When KSc2NbO6 (space group C2/m) (on the lattice of KY2NbO6) is calculated with DFT-LDA, the calculated electronic band gap is 2.96 eV. When Si3C (space group P3m1) (at 15 GPa) is calculated with DFT (r2SCAN), the calculated electronic band gap is 0.00 eV. When AlAs3GaIn2P (space group Cm) ((001) biaxial strain, ε_∥ = +2%, ε_⊥ = 0) is calculated with r2SCAN+SOC, the calculated electronic band gap is 0.66 eV. When C5P4 (space group R3c) (at 0.5 gigapascals) is calculated with B3LYP, the calculated electronic band gap is 3.72 eV.